| Formula | Symmetry | Method | Lowest optical phonon frequency at Γ (imaginary shown as negative) [cm^-1] |
|---|---|---|---|
| Br1 Cs1 F6 | #166 | r2SCAN | -34.63 |